DFT results

| crystal | symmetry | method | result |
|---|---|---|---|
| BaSr2Fe2N4 | Immm | r2SCAN meta-GGA | volume 18.7 Å³/atom |
| orthorhombic SrAuO<sub>2</sub> | Pmma, orthorhombic | r2SCAN meta-GGA | permittivity at 633 nm (ε1) 2.2; permittivity at 633 nm (ε2) 0.89 |
| tetragonal CaCu<sub>4</sub>P<sub>2</sub> | P4<sub>2</sub>/mnm, tetragonal | r2SCAN meta-GGA | mean interband ε2 from 800 to 2500 nm 14 |
| hexagonal Zr<sub>4</sub>SnC<sub>2</sub>P | P-6m2, hexagonal | r2SCAN meta-GGA | absorption of a small sphere in water (400 to 700 nm) 16 μm²/μm³; absorption of a small sphere in water (700 to 1350 nm) 3.9 μm²/μm³ |
| orthorhombic Mg<sub>6</sub>MnPt<sub>5</sub> | Immm, orthorhombic | r2SCAN meta-GGA | plasma frequency 5.38 eV; rms Fermi velocity 8.60 ×10⁵ m/s; resistivity times mean free path 15.8 ×10⁻¹⁶ Ω m²; lowest plasma frequency 4.42 eV; highest plasma frequency 6.35 eV; resistivity times mean free path along best axis 12.1 ×10⁻¹⁶ Ω m² |
| β-lead orthovanadate | - | r2SCAN meta-GGA | shear modulus 23.0 GPa; Young's modulus 59.6 GPa; Poisson ratio 0.30; density 7.01 g/cm³; hydrostatic bulk modulus 47.0 GPa; universal anisotropy index 1.2 |
| tetragonal MnSnRuO<sub>6</sub> | P4<sub>2</sub>nm, tetragonal | r2SCAN+U | magnetic moment 0.11 μB/atom |
| Sc5Mg6Zr | Cmmm | r2SCAN meta-GGA | electrons per atom (filled shells, Sc 3d) 2.1; band centre from the Fermi level (filled shells, Sc 3d) -0.94 eV; electrons per atom (filled shells, Zr 4d) 3.6; band centre from the Fermi level (filled shells, Zr 4d) -1.11 eV |